First-principles data

| Compound | Space group | Case | Functional | Remark | Result |
|---|---|---|---|---|---|
| magnesium and tin co-doped GaN, hexagonal BN-like polymorph with planarity enforced, 16.7% and 16.7% of cation sites respectively | - | zero pressure, one Ga32Mg8Sn8N48 SQS | PBEsol | not checked against measurements | ΔE vs. wurtzite (B4) 329.5 meV per formula unit |
| a-In–Ga–Zn–O with cation ratio In:Ga:Zn = 3:2:1 | - | O atom (bonded to 3 Ga; 2.48 Å from the defect) at interstitial H (charge -1; as a hydroxyl; nearest metals Ga at 2.3 Å, Ga at 2.6 Å, Zn at 2.6 Å, Ga at 2.7 Å and In at 2.9 Å) | HSE06 on r2SCAN geometries | such values missed their lab check; a learned potential made the glass; it may ionize in a larger cell; metals trap two of the electrons, and in HSE06 such forms are almost never as stable as charge +1 | C_Q (e²qQ/h) of ¹⁷O 5.67 MHz |
| monoclinic gallium oxide | - | substitutional Br impurity at the O site (Br_O), oxygen site having 3 gallium neighbours, mean distance 1.91 Å, excess of spin-up over spin-down worth 0 μB at charge +3 and 1 μB at charge +2 | HISS | one charge is never the lowest (negative U); such values missed their lab check | reorganization energy in charge state +2, from the optimized geometry of charge state +3 3.02 eV |
| reaction tmm* → CH2C(CH)CH2* + H* on Al-terminated NiAl(100) | - | tmm: trimethylenemethane | RPBE//rev-vdW-DF2 | - | Ea from the adsorbed reactant 1.65 eV |
| an O vacancy near the interface of amorphous Al2O3 on SnO(001) | - | 2.6 Å into the amorphous Al2O3 from interface 2, at a site bonded to 3 Al | HSE06+D3(BJ) | one site in one model; this method missed its lab check | Fermi contact coupling of 27Al at the atom carrying the most spin, charge state +1 662.2 MHz |
| HfO2 (hafnium oxide) | - | Hf recoil, m-phase (baddeleyite), a < b < c, β = 99°, 7 oxygen neighbours, supercell of 192 atoms at 0 K, launched ~3° off one bond's line, heading into that neighbour, 3° from pointing at a bonded neighbour, angle to c 112°, closest approach of the path line 0.2 Å to the O atom 2.0 Å ahead, single 51.4 eV recoil event | r2SCAN | not checked against measurements | total formation energy of the relaxed residual defects 13.37 eV |
| cubic NbN (niobium nitride) | Fm-3m | stretched along [111] with all other stress components relaxed to a constant 2 GPa hydrostatic tension, stress and strain in excess of their hydrostatic values | RPBE | in r2SCAN the structure is unstable, or nearly so, even before it's strained | true tensile stress σ at ε = 45% 85.7 GPa; true tensile stress σ at ε = 47.5% 86.6 GPa; true tensile stress σ at ε = 50% 86.9 GPa; true tensile stress σ at ε = 52.5% 86.7 GPa; true tensile stress σ at ε = 55% 86.0 GPa; true tensile stress σ at ε = 57.5% 84.6 GPa |
| HF-dosed β-Si3N4(10-10) with 4.5 nm⁻² NH2 and 4.5 nm⁻² NH, at HF coverage 3.0 nm⁻² | - | 1.32 nm² surface cell | r2SCAN+rVV10 | - | ⟨q_Bader⟩ before modification, surface Si sites taking up 1 added F 3.21 e; mean atoms-in-molecules (AIM) Bader charge after the modification for surface Si having 1 added F in its coordination shell 3.26 e; avg. Si-N back bond length, surface before modification, intact bonds, surface Si with 1 added F 1.733 angstrom; average backbond length to N after the modification for surface Si bound to 1 of the added F (intact backbonds only) 1.710 angstrom |
| hexagonal Ru (ruthenium) | P63/mmc | substitutional-interstitial W-H pair (W on the Ru site), 96-site supercell, pair separation 3.57 Å, 2 common host neighbors, H coordinated by 6 Ru | RPBE on rescaled r2SCAN geometries | not checked against measurements | Eb (positive if bound) 0.017 eV |
| amorphous In-Ga-Zn oxide (In:Ga:Zn = 5:1:3) | - | O atom (bonded to 2 In and 2 Zn; 3.49 Å from the defect) at an O vacancy holding one H (charge -1; as H on metal; the missing O was bonded to 4 In; nearest metals In at 1.8 Å, In at 1.9 Å, In at 2.1 Å, In at 2.8 Å and Ga at 3.7 Å) | r2SCAN | such values missed their lab check; a learned potential made the glass; it may ionize in a larger cell; metals trap two of the electrons, and in HSE06 such forms are almost never as stable as charge +1 | C_Q (e²qQ/h) of ¹⁷O -1.30 MHz; EFG tensor asymmetry 0.34 |
| a Ga vacancy with added 3 H near the interface of Al2O3 on GaN(0001) | - | 0.8 Å into the GaN from interface 1, the Ga face, (0001), of GaN against Al2O3 | HISS | one site in one model; the defect moves or rebonds away from this site; includes a wider rearrangement of the stack; an unsure charge correction; its depth differs with its charge; the same calculation in HSE06 missed its lab check | (+6/+5) charge transition level above the VBM of GaN 0.66 eV; (+5/0) charge transition level above the VBM of GaN 1.00 eV |
| amorphous SiO2 with 4.1 OH per nm² | - | reaction O-H* + O-SiHMe2* → (O)2SiMe2* + H2 (later ligand exchange; following O-H* + SiH2Me2 → O-SiHMe2* + H2; the grafted Si is bonded to one O of the surface), 1.45 nm² cell | r2SCAN+rVV10 | this method missed its lab check on barriers; one patch of a glass that a learned potential made | energy barrier 1.57 eV; activation energy of the reverse reaction starting from the adsorbed products 2.24 eV |
| the reaction Co(EtCp)2* → Co(EtCp)* + (EtCp)* on Si-terminated CoSi2(111) precovered with 6.1 Co per nm² | - | 1.49 nm² cell | harmonic transition-state theory on r2SCAN+rVV10//rev-vdW-DF2 | the same calculation in rev-vdW-DF2 missed its lab check on clean surfaces' barriers; the path may rise further; only an estimate, as no saddle converged; may be too fast, as any rise to the separated fragments isn't counted | log10 of the fraction of gas-phase collisions with the surface that lead to reaction at 300 °C -0.1 |
| a-In–Ga–Zn–O with cation ratio In:Ga:Zn = 1:2:1 | - | Zn atom (neighbours O at 1.94, 1.95, 1.96 and 2.06 Å; nearest metal Ga at 2.98 Å), sample 7, generated by quenching, no defect introduced | r2SCAN | not checked against measurements; a learned potential made the glass | initial-state contribution to the Zn 1s binding energy shift from the average over Zn atoms in the defect-free film -0.17 eV |
| anatase TiO2(101), bare | - | reaction SiCl4 → SiCl3* + Cl* (dissociative adsorption), 1.16 nm² supercell | RPBE//r2SCAN+rVV10 | not checked against measurements | reactant adsorption energy (negative if bound) 0.37 eV; energy of reaction from isolated reactants to product 0.11 eV |
| Si2H6* on Ni/Si-terminated NiSi(111) bearing 0.6 pre-adsorbed 1,4-diisopropyl-1,4-diazabutadiene (iPr-dad) molecules per nm² | - | 1.54 nm² cell, iPr-dad: 1,4-diisopropyl-1,4-diazabutadiene | rev-vdW-DF2 | an adsorbed state may be short-lived | smallest bond length between Si of the adsorbate and Ni of the surface 2.33 angstrom; shortest Si_ads–Si_surf distance 2.81 angstrom; smallest bond length between H of the adsorbate and Ni of the surface 1.60 angstrom; longest Si-H bond length in the adsorbate 1.70 angstrom; intra-adsorbate Si–Si bond length 2.36 angstrom |
| germanium (100) surface, initially bare with p(2×2) buckled dimers, with 6.3 × 10¹⁴ S atoms/cm² adsorbed | - | reaction S(g) → S(surface), 1.28 nm² surface cell | RPBE//r2SCAN+rVV10 | r2SCAN+rVV10 missed its lab check on metals; a rebuilt layer, which a real surface needn't reach | avg. reaction energy, zero to current coverage -3.70 eV |
| one adsorbed Ni atom on a (111)-oriented Pt substrate compressed by 3% along both in-plane directions | - | - | RPBE | not checked against measurements | ΔE_hop, easy direction 0.197 eV |
| additional iridium atom in an a-C:H matrix with 36 atomic percent hydrogen | - | charge q = -1, EF − E_VBM = Eg/2, mean of the per-cell minimum-energy sites | HSE06 on r2SCAN geometries | not checked against measurements; the glass is a bond-switching model | E_sol (ref. free Ir atom) -4.16 eV |
| amorphous Ga-Zn oxide (Ga:Zn = 1:2) | - | O atom (neighbours Ga at 1.83 Å (which has 4 O), Zn at 1.84 Å (4 O), Zn at 1.94 Å (5 O)), defect-free, quenched sample 3, 1 eV broadening, energy scale calibrated to ZnO's measured peak | r2SCAN with a full core hole | such values missed their lab check; a learned potential made the glass | O K-edge absorption onset at a cross section of 0.25 Mb 531.98 eV; O K-edge XAS intensity-weighted average energy (IWAE, 528–548 eV) 538.81 eV; X-ray absorption peak energy Ep (O K edge, 1st of 2 peaks) 537.1 eV; photon energy of O K-edge absorption peak 2 of 2 542.3 eV |
| bixbyite indium oxide | Ia-3 | Hf-Zn pair (Hf_In–Zn_In), charge 0, on the In site with 6 O at 2.13 to 2.23 Å and the In site with 6 O at 2.18 Å, atom: Zn with 6 O at 2.11 to 2.34 Å, part of the defect | r2SCAN ΔSCF | such values missed their lab check, which had only other elements | Zn 2p core-level binding energy shift relative to substitutional Zn on the In site in charge state -1 0.51 eV; Zn 2p BE shift due to initial-state effects, relative to the Zn-on-In defect at q = -1 0.51 eV; final-state contribution to the Zn 2p core-level shift relative to Zn on the In site in charge state -1 0.00 eV |
| hexagonal NbB2 (niobium diboride) | P6/mmm | substitutional In impurity at the B site (In_B) | optB86b-vdW on r2SCAN geometries | not checked against measurements | In impurity formation energy, referenced to bulk In and bulk B 7.49 eV |
| 4H-silicon carbide | P63mc | Si-Si pair (Si_C–Si_C), 4H polytype, charge +1, spin 1/2, on the hexagonal site of C and the hexagonal site of C, about Cs symmetry, nucleus: C with 4 Si at 1.81 to 1.92 Å, 3.21 Å from the atom with the most spin | DD-PBE0 on HSE06 geometries | - | ¹³C isotropic hyperfine parameter a_iso 0.73 MHz; ¹³C anisotropic hyperfine parameter b (A∥ = a + 2b) 2.70 MHz; net unpaired spin inside the atomic Voronoi polyhedron 0.022 electrons |
| Sb_3 on bare Si(100)-p(2×2) with tilted (buckled) dimers | - | most stable cluster geometry obtained, surface reaction not included | r2SCAN+rVV10 | this method missed its lab check; the intact adatom is only metastable | average adatom–adatom binding energy per atom of the cluster, isolated-adatom reference (positive = attractive) 0.32 eV; detachment energy of one atom to an isolated adatom -0.54 eV |
| bare Ag(111) surface | - | ordered monolayer of the alkyne C20H38 (R-C≡CH → RCC* + ½ H2, R = octadecyl), Γ = 4.63 molecules nm⁻², 1/cell | rev-vdW-DF2 | not checked against measurements | per-molecule reaction energy ΔEr (from the uncoated surface and gaseous reactant, ΔEr < 0 favorable) -1.54 eV; ΔE_rxn per unit area (vs uncoated surface + gas, negative if exothermic) -7.1 eV/nm²; work function of the bare surface 4.77 eV |
| ferroelectric LiNbO3 | R3c | Ge on Li's site, with the pure elements as reservoirs | HSE06 | not checked against measurements | defect formation enthalpy with the Fermi energy at midgap -0.03 eV |
| a-InGaZnO4 (6.9 OH/nm²) | - | band of the symmetric Sn-C stretch of CH3 bonded to Sn (one mode per cell) at the reacting site after the step O-SnMe3* + H2O → O-SnMe2(OH)* + CH4 (earlier: SnMe4 binds at O-H and loses Me as CH4), cell area 1.2 nm² | PBEsol | not checked against measurements; one small patch, and a learned potential made the glass; another conformer than in r2SCAN+rVV10; the product may have lower forms | out-of-plane IR intensity per cell 4.0 km/mol |
| Rh(hfac)(CO)2* → Rh(hfac)(CO)* + CO* on Rh(111) + 11.4 Al/nm² | - | 1.57 nm² cell, hfac: hexafluoroacetylacetonate | r2SCAN+rVV10//rev-vdW-DF2 | the same calculation in rev-vdW-DF2 missed its lab check on clean surfaces' barriers; the layer has a lower arrangement that the search missed; the surface itself rearranges; the search may have missed a lower arrangement of the layer; the slab's lower magnetic state isn't used | apparent activation energy relative to the gas-phase reactant -5.61 eV |
| amorphous In-Zn oxide (In:Zn = 2:1) | - | In atom (with a share of the trapped electrons; neighbours O at 2.14, 2.16, 2.21 and 2.62 Å; nearest metal Zn at 2.65 Å; 3.39 Å from the defect) at interstitial H (charge -1; as a hydroxyl; nearest metals Zn at 2.4 Å, Zn at 2.6 Å, In at 2.7 Å, In at 2.8 Å and In at 2.8 Å) | r2SCAN ΔSCF | not checked against measurements; a learned potential made the glass; it may ionize in a larger cell; metals trap two of the electrons, and in HSE06 such forms are almost never as stable as charge +1; without the cell's charged background, about 0.2 eV higher per unit of positive charge | In 3d binding energy relative to the average for indium in the defect-free film -0.45 eV |
| A-type lanthanum oxide | - | substitutional Cu impurity at the La site (Cu_La), charge +1, spin 1/2, about C1 symmetry, nucleus: Cu with 4 O at 1.84 to 1.88 Å and 2 La at 3.21 Å, part of the defect, 3.65 Å from the atom with the most spin | DD-PBE0 on HSE06 geometries | not checked against measurements; a lower, rearranged state exists | nuclear quadrupole coupling constant e²qQ/h of ⁶³Cu 73.6 MHz |
| initially clean GaN(10-10) after adsorption of 8.1 F atoms per nm² | - | removal of one surface atom as GaF3(g), 0.99 nm² surface cell | HSE06//r2SCAN+rVV10 | not checked against measurements; a rebuilt layer, which a real surface needn't reach; an upper bound | removal energy at the easiest site found, with any ligands taken from the surface 4.70 eV |
| NH2 on clean Au(111) | - | non-dissociative adsorption, θ = 0.86 nm⁻² | rev-vdW-DF2 | the real surface's reconstruction is left out | shortest N_ads–Au_surf bond distance 2.18 angstrom |